Calculated properties

amorphous Si3N4 with 4.3 NH2 and 4.3 NH per nm², reaction BuNH2 → C4H11N* (in which the surface's N-Si bond parts; BuNH2 = butylamine), 1.16 nm² cell, gas at 10 Pa by transition-state theory on optB88-vdW//r2SCAN+rVV10 (remark: r2SCAN+rVV10 missed its lab check on sticking probabilities; its edge-sharing tetrahedra may be unusually reactive; one patch of a glass that a learned potential made; other bonds change too; the product can fall back, so it assumes a further step that takes 1 s; the slab has a lower form) => common logarithm of the net per-site reaction rate in s⁻¹ at 150 °C, competition from other reactions ignored -2.9, common logarithm of the net per-site reaction rate in s⁻¹ at 250 °C, competition from other reactions ignored -2.5, common logarithm of the net per-site reaction rate in s⁻¹ at 350 °C, competition from other reactions ignored -3.2, common logarithm of the net per-site reaction rate in s⁻¹ at 450 °C, competition from other reactions ignored -4.7
methylated amorphous SiO2 (a model of SiOCH), with 2.8 Si-CH3 and 1.4 OH per nm², reaction O-[C3H9Si]* + Si2Cl6 → O-Si(SiCl3)Cl2* + [C3H9Si]Cl at a full inhibitor layer of (dimethylamino)trimethylsilane (bound by SiMe3(NMe2) + H* → SiC3H9* + C2H7N; 0.7 per nm²), 1.45 nm² cell, gas at 10 Pa by transition-state theory on HSE06-D3(BJ)//r2SCAN+rVV10 (remark: not checked against measurements; an unconfirmed saddle; one patch of a glass that a learned potential made; the slab may have a lower form; with estimated vibrations) => common logarithm of the net per-site reaction rate in s⁻¹ at 250 °C, competition from other reactions ignored -20.1, common logarithm of the net per-site reaction rate in s⁻¹ at 400 °C, competition from other reactions ignored -16.0, common logarithm of the net per-site reaction rate in s⁻¹ at 550 °C, competition from other reactions ignored -13.3
amorphous WO3 with 4.1 OH per nm² (a model of tungsten's native oxide), reaction Ru(tmm)(CO)3 → Ru(tmm)(CO)2* + CO (Ru(tmm)(CO)3 = tricarbonyl(trimethylenemethane)ruthenium) at a full inhibitor layer of (dimethylamino)trimethylsilane (bound by SiMe3(NMe2) + H* → SiC3H9* + C2H7N; 2.7 per nm²), less one molecule per cell,, 1.46 nm² cell, gas at 10 Pa by transition-state theory on r2SCAN+rVV10 (remark: not checked against measurements; an unconfirmed saddle; one patch of a glass that a learned potential made; with estimated vibrations) => common logarithm of the net per-site reaction rate in s⁻¹ at 150 °C, competition from other reactions ignored -12.2, common logarithm of the net per-site reaction rate in s⁻¹ at 250 °C, competition from other reactions ignored -9.9, common logarithm of the net per-site reaction rate in s⁻¹ at 350 °C, competition from other reactions ignored -8.2
H/Si(100)-(2×1) at one H per dimer atom, reaction Si-H* + Hf(NMe2)4 → Si-Hf(NMe2)3* + HNMe2 (Hf(NMe2)4 = tetrakis(dimethylamido)hafnium) at a full inhibitor layer of butylphosphonic acid (bound by BuPO3H2 + H* → PC4H10O3* + H2; 5.1 per nm²), less one molecule per cell,, 1.18 nm² cell, gas at 10 Pa by transition-state theory on HSE06-D3(BJ)//r2SCAN+rVV10 (remark: not checked against measurements; a structure isn't fully relaxed; a surface atom is drawn up, over an unknown barrier; from a constrained structure, not a true saddle; its electronic state is in doubt; other bonds change too; the final products' energy is unknown; with estimated vibrations) => common logarithm of the net per-site reaction rate in s⁻¹ at 150 °C, competition from other reactions ignored -88.6, common logarithm of the net per-site reaction rate in s⁻¹ at 250 °C, competition from other reactions ignored -72.8, common logarithm of the net per-site reaction rate in s⁻¹ at 350 °C, competition from other reactions ignored -62.1
bare TiN(100), reaction BuNH2 → C4H10N* + H* (by C-H scission, on the surface's metal atoms; BuNH2 = butylamine), 1.16 nm² cell, gas at 10 Pa by transition-state theory on r2SCAN+rVV10 (remark: this method missed its lab check on sticking probabilities; assumes that the H is carried off) => common logarithm of the net per-site reaction rate in s⁻¹ at 150 °C, competition from other reactions ignored -6.6, common logarithm of the net per-site reaction rate in s⁻¹ at 250 °C, competition from other reactions ignored -4.6, common logarithm of the net per-site reaction rate in s⁻¹ at 350 °C, competition from other reactions ignored -4.1, common logarithm of the net per-site reaction rate in s⁻¹ at 450 °C, competition from other reactions ignored -3.7
model native oxide of Cu: Cu2O(100), bridging OH coverage 5.6 per nm², reaction Mo(cht)(CO)3 → C10H7MoO3* + H* (by C-H scission; Mo(cht)(CO)3 = tricarbonyl(cycloheptatriene)molybdenum), 1.43 nm² cell, gas at 10 Pa by transition-state theory on HSE06-D3(BJ)//r2SCAN+rVV10 (remark: r2SCAN+rVV10 missed its lab check on sticking probabilities; a by-product's leaving isn't counted; the product can fall back, so it assumes a further step that takes 1 s; with estimated vibrations) => common logarithm of the net per-site reaction rate in s⁻¹ at 150 °C, competition from other reactions ignored -18.4, common logarithm of the net per-site reaction rate in s⁻¹ at 250 °C, competition from other reactions ignored -17.8, common logarithm of the net per-site reaction rate in s⁻¹ at 350 °C, competition from other reactions ignored -17.4, common logarithm of the net per-site reaction rate in s⁻¹ at 450 °C, competition from other reactions ignored -17.1
bare (0001) face of ruthenium, reaction HfCp(NMe2)3 → C11H22HfN3* + H* (by C-H scission; HfCp(NMe2)3 = (cyclopentadienyl)tris(dimethylamido)hafnium) at a full inhibitor layer of butanethiol (bound by BuSH → C4H9S* + ½ H2; 5.7 per nm²), less one molecule per cell,, 1.57 nm² cell, gas at 10 Pa by transition-state theory on r2SCAN+rVV10 (remark: not checked against measurements; a higher saddle may lie on the way; a product has no bond to the surface, and might desorb; an unconfirmed saddle; assumes that the H is carried off; with estimated vibrations) => common logarithm of the net per-site reaction rate in s⁻¹ at 150 °C, competition from other reactions ignored -26.3, common logarithm of the net per-site reaction rate in s⁻¹ at 250 °C, competition from other reactions ignored -22.6, common logarithm of the net per-site reaction rate in s⁻¹ at 350 °C, competition from other reactions ignored -20.1
bare (110) face of tungsten, reaction Hhfac → C5HF6O2* + H* (by C-H scission; Hhfac = hexafluoroacetylacetone (enol)), 1.13 nm² cell, gas at 10 Pa by transition-state theory on optB88-vdW//r2SCAN+rVV10 (remark: r2SCAN+rVV10 missed its lab check on sticking probabilities; assumes that the H is carried off; with estimated vibrations) => common logarithm of the net per-site reaction rate in s⁻¹ at 150 °C, competition from other reactions ignored -0.1, common logarithm of the net per-site reaction rate in s⁻¹ at 250 °C, competition from other reactions ignored 2.5, common logarithm of the net per-site reaction rate in s⁻¹ at 350 °C, competition from other reactions ignored 3.9, common logarithm of the net per-site reaction rate in s⁻¹ at 450 °C, competition from other reactions ignored 4.1
bare (110) face of molybdenum, reaction MoO2Cl2 → MoO2Cl2* (between the inhibitors) at a full inhibitor layer of butylamine (bound by BuNH2 → C4H10N* + ½ H2; 5.9 per nm²), less one molecule per cell,, 1.54 nm² cell, gas at 10 Pa by transition-state theory on r2SCAN+rVV10 (remark: not checked against measurements; from a constrained structure, not a true saddle; the adsorbed precursor is ionized, so this holds only at about one per cell; the inhibitors move aside, over an unknown barrier; the top may be a constrained point on the way into the layer; with estimated vibrations) => common logarithm of the net per-site reaction rate in s⁻¹ at 250 °C, competition from other reactions ignored -3.3, common logarithm of the net per-site reaction rate in s⁻¹ at 400 °C, competition from other reactions ignored -2.6, common logarithm of the net per-site reaction rate in s⁻¹ at 550 °C, competition from other reactions ignored -2.2
bare (111) face of copper, reaction HfCl4 → HfCl3* + Cl* at a full inhibitor layer of 1,2,4-triazole (bound by triazole → C2H2N3* + ½ H2; 5.4 per nm²), 1.48 nm² cell, gas at 10 Pa by transition-state theory on r2SCAN+rVV10 (remark: not checked against measurements; from a constrained structure, not a true saddle; the inhibitors move aside, over an unknown barrier; the product can fall back, so it assumes a further step that takes 1 s; with estimated vibrations) => common logarithm of the net per-site reaction rate in s⁻¹ at 150 °C, competition from other reactions ignored 3.3, common logarithm of the net per-site reaction rate in s⁻¹ at 250 °C, competition from other reactions ignored 2.8, common logarithm of the net per-site reaction rate in s⁻¹ at 350 °C, competition from other reactions ignored 2.3
amorphous TiO2 with 4.1 OH per nm², reaction O-H* + Ti(NMe2)4 → O-Ti(NMe2)3* + HNMe2 (Ti(NMe2)4 = tetrakis(dimethylamido)titanium) at a full inhibitor layer of butanethiol (bound by BuSH + OH* → C4H9S* + H2O; 2.7 per nm²), less one molecule per cell,, 1.46 nm² cell, gas at 10 Pa by transition-state theory on optB88-vdW//r2SCAN+rVV10 (remark: not checked against measurements; one patch of a glass that a learned potential made; with estimated vibrations) => common logarithm of the net per-site reaction rate in s⁻¹ at 150 °C, competition from other reactions ignored 4.2, common logarithm of the net per-site reaction rate in s⁻¹ at 250 °C, competition from other reactions ignored 4.2, common logarithm of the net per-site reaction rate in s⁻¹ at 350 °C, competition from other reactions ignored 4.1
model of the native oxide film on cobalt, wurtzite CoO(0001) with bridging OH at a surface density of 5.7 nm⁻², reaction RuCp2 → C10H9Ru* + H* (by C-H scission, and then H2O leaves to the gas, taking the surface's OH with it; RuCp2 = bis(cyclopentadienyl)ruthenium), 1.40 nm² cell, gas at 10 Pa by transition-state theory on optB88-vdW//r2SCAN+rVV10 (remark: r2SCAN+rVV10 missed its lab check on sticking probabilities; a higher saddle may lie on the way; an unconfirmed saddle; an upper limit; from a constrained structure, not a true saddle; this method nearly closes the oxide's gap) => common logarithm of the net per-site reaction rate in s⁻¹ at 150 °C, competition from other reactions ignored 0.4, common logarithm of the net per-site reaction rate in s⁻¹ at 250 °C, competition from other reactions ignored 0.7, common logarithm of the net per-site reaction rate in s⁻¹ at 350 °C, competition from other reactions ignored 0.8, common logarithm of the net per-site reaction rate in s⁻¹ at 450 °C, competition from other reactions ignored 0.9
hydroxylated m-ZrO2(-111) with 4.5 × 10¹⁴ bridging OH/cm², reaction O-H* + Hf(NMe2)4 → O-Hf(NMe2)3* + HNMe2 (Hf(NMe2)4 = tetrakis(dimethylamido)hafnium) at a full inhibitor layer of aniline (bound by aniline + OH* → C6H6N* + H2O; 2.3 per nm²), 1.33 nm² cell, gas at 10 Pa by transition-state theory on r2SCAN+rVV10 (remark: not checked against measurements; from a constrained structure, not a true saddle; the top may be a constrained point on the way into the layer; with estimated vibrations) => common logarithm of the net per-site reaction rate in s⁻¹ at 150 °C, competition from other reactions ignored 2.7, common logarithm of the net per-site reaction rate in s⁻¹ at 250 °C, competition from other reactions ignored 1.5, common logarithm of the net per-site reaction rate in s⁻¹ at 350 °C, competition from other reactions ignored 0.8
native-oxide model for ruthenium consisting of a disordered RuO2 layer on Ru(0001) with 3.8 OH per square nanometre, reaction [C2H3O2]* + Ru(tmm)(CO)3 → [C2H3O2]Ru(tmm)(CO)2* + CO (Ru(tmm)(CO)3 = tricarbonyl(trimethylenemethane)ruthenium) at a full inhibitor layer of acetic acid (bound by AcOH + OH* → C2H3O2* + H2O; 3.8 per nm²), less one molecule per cell,, 1.57 nm² cell, gas at 10 Pa by transition-state theory on optB88-vdW//r2SCAN+rVV10 (remark: not checked against measurements; an unconfirmed saddle; its electronic state is in doubt; one patch of a glass that a learned potential made; the reference layer relaxed to a lower form; with estimated vibrations) => common logarithm of the net per-site reaction rate in s⁻¹ at 150 °C, competition from other reactions ignored -16.3, common logarithm of the net per-site reaction rate in s⁻¹ at 250 °C, competition from other reactions ignored -13.4, common logarithm of the net per-site reaction rate in s⁻¹ at 350 °C, competition from other reactions ignored -11.5
amorphous MoO3 with 4.1 OH per nm² (a model of molybdenum's native oxide), reaction O-H* + HfCp2Me2 → O-Hf(C5H5)2Me* + CH4 (HfCp2Me2 = bis(cyclopentadienyl)dimethylhafnium), 1.46 nm² cell, gas at 10 Pa by transition-state theory on rev-vdW-DF2//r2SCAN+rVV10 (remark: this method missed its lab check on sticking probabilities; an upper limit; from a constrained structure, not a true saddle; one patch of a glass that a learned potential made; with estimated vibrations) => common logarithm of the net per-site reaction rate in s⁻¹ at 150 °C, competition from other reactions ignored -2.3, common logarithm of the net per-site reaction rate in s⁻¹ at 250 °C, competition from other reactions ignored -2.2, common logarithm of the net per-site reaction rate in s⁻¹ at 350 °C, competition from other reactions ignored -2.2, common logarithm of the net per-site reaction rate in s⁻¹ at 450 °C, competition from other reactions ignored -2.1
amorphous HfO2 film surface with an areal OH density of 6.7/nm², reaction O-H* + Hf(NMe2)4 → O-Hf(NMe2)3* + HNMe2 (Hf(NMe2)4 = tetrakis(dimethylamido)hafnium), 1.19 nm² cell, gas at 10 Pa by transition-state theory on rev-vdW-DF2//r2SCAN+rVV10 (remark: this method missed its lab check on sticking probabilities; a lower path may exist; includes a rearrangement of the surface; one patch of a glass that a learned potential made; with estimated vibrations) => common logarithm of the net per-site reaction rate in s⁻¹ at 150 °C, competition from other reactions ignored 4.1, common logarithm of the net per-site reaction rate in s⁻¹ at 250 °C, competition from other reactions ignored 4.1, common logarithm of the net per-site reaction rate in s⁻¹ at 350 °C, competition from other reactions ignored 3.9, common logarithm of the net per-site reaction rate in s⁻¹ at 450 °C, competition from other reactions ignored 2.7